Computed values

Task: estimate the SevenNet-l3i5 (machine-learned potential) result for the (0001) α-quartz silicon(IV) oxide surface in P3221, no. 154 (5.5 Å film).
Answer: surface energy 2.20 J/m²
In the lab, SiO2 (quartz, P3121) shows a mean surface energy of 0.78 J/m² (powder).